rev-vdW-DF2 gives HNEtMe adsorbed on Ir(111), with a quarter layer of O in fcc hollows (2×2) (molecular adsorption, coverage 0.98 nm⁻²) a shortest adsorbate–surface N–Ir distance of 2.23 Å.